Calculated properties

intermetallic PdBi3 in Cmce, nonmagnetic calculation
functional: DFT (r2SCAN)
formation energy: -0.08 eV/atom

Ta2SbSe2 in P21/m
functional: r2SCAN+rVV10
net magnetization: 0.00 Bohr magnetons per atom

CsBaSiTe3 in C2/m, (33-1) surface
functional: DFT (r2SCAN)
surface energy: 0.28 J/m^2

A15 Mo3Pt(321) surface
functional: DFT (r2SCAN)
E_vac − E_F: 4.27 eV